an isolated pair of neutral Hf and Hg atoms (lowest electronic state found, the interaction energy over the bare nuclei's repulsion) was studied in scalar-relativistic r2SCAN (remark: not checked against measurements), where its φ(r = 1 Å) equals 0.00378.